Calculations on triclinic Rb4Ba4TiNb2WO15(O2) in P1 with r2SCAN yield a bulk modulus B_0 of 49 GPa.

With r2SCAN, we obtain for CsGaS2-mC16 an ε_∞ (r2SCAN) of 3.45.

Calculations on orthorhombic Nb3Ir2B4 (niobium iridium boride) in Immm with r2SCAN yield a density ρ of 11.46 g cm⁻³, a formation energy with respect to competing phases of 79 meV per atom, an E_coh per atom of 7.16 eV per atom and a density of states at the Fermi energy of 0.44 per eV per atom.

Calculations on the cubic Zr-In compound Zr3In(110) surface in Pm-3n with r2SCAN yield an E_surf of 1.83 J/m².

Calculations on the (02-21) surface of rhombohedral Sb(N3)3 (antimony triazide) in R-3 with r2SCAN+rVV10 yield an E_surf of 0.21 J/m².

With r2SCAN, we obtain for the (103) surface of AgBe2AlS4 in I-4 an E_surf of 0.62 J/m².

With r2SCAN, we obtain for the monoclinic Ag5Au2In5(SO4)12(110) surface in P2/m (remark: perhaps lowered by a distortion) an E_surf of 0.64 J/m².

Calculations on hexagonal CaHf2ZrN4 (calcium hafnium zirconium nitride) in P6_3/mmc with r2SCAN yield a formation energy per atom of -1.91 eV per atom.

With r2SCAN+rVV10, we obtain for the tetragonal platinum monosulfide(102) surface (remark: may be polar) an E_surf of 1.40 J/m².

Calculations on cubic Cs2NaLuH6 (cesium sodium lutetium hydride) in Fm-3m with PBEsol, at the ground state's structure yield an estimated depth of the Ce³⁺ 5d level below the conduction band edge of 1.20 eV.

Calculations on tetragonal Ni6SnSb (nickel tin antimonide) in P4/mmm with r2SCAN yield a V/N of 12.5 Å³/atom.

Calculations on CoPdPt in P3m1 with r2SCAN yield a formation energy per atom of -0.05 eV per atom.

Calculations on monoclinic Zr4N5 (zirconium nitride) in C2/m with r2SCAN yield a bulk modulus B_0 of 217 GPa.

With r2SCAN+rVV10, we obtain for the (11-2) surface of RbKPbSnBr2Cl4 in P-1 (remark: perhaps lowered by a distortion) an E_surf of 0.20 J/m².

With r2SCAN, we obtain for ThZnAsN in R-3m a modulus of rigidity of 54 GPa and an E of 138 GPa.

Calculations on tetragonal Hf31WO64 (hafnium tungsten oxide) in P-42m with r2SCAN yield a formation energy per atom of -3.69 eV per atom.

With r2SCANh, we obtain for Ca23YPaW7O48 in P-1 a density ρ of 5.27 g cm⁻³ and a formation energy with respect to competing phases of 25 meV per atom.

With r2SCAN, we obtain for trigonal Ta-Fe-Ir-Al compound TaFeIr2Al2 in P-3m1 a modulus of rigidity of 78 GPa and an E of 211 GPa.

Calculations on the (110) surface of tetragonal Mn2FeAl4Si2 (manganese iron aluminum silicide) in I4/mmm (no spin) with r2SCAN yield a vacuum work function of 4.39 eV.

Calculations on the tetragonal Zr-Ta-Ru compound ZrTaRu2(211) surface in P4/mmm with r2SCAN yield an E_surf of 2.17 J/m².

Calculations on the orthorhombic La2GdHfO5N(010) surface in Cmc2_1 with r2SCAN yield an E_surf of 1.14 J/m².

Calculations on WFeSi in Ama2 with r2SCAN yield a bulk modulus B_0 of 276 GPa.

With r2SCAN, we obtain for the (113) surface of orthorhombic Nb3Ni2Si (niobium nickel silicide) in Cmcm (no spin) an E_surf of 2.11 J/m².

Calculations on the (110) surface of YCu3Al2 in Cmmm with the study of adsorption in HSE06+D4 (starting from r2SCAN's structures) yield an energy change on hydrogen adsorption using the HSE06 hybrid functional with Grimme's D4 dispersion of -0.82 eV, an energy change on nitrogen adsorption using the HSE06 hybrid functional with Grimme's D4 dispersion of -1.75 eV and a hydrogen adsorption energy minus nitrogen adsorption energy using HSE06 with the D4 dispersion correction of 0.93 eV.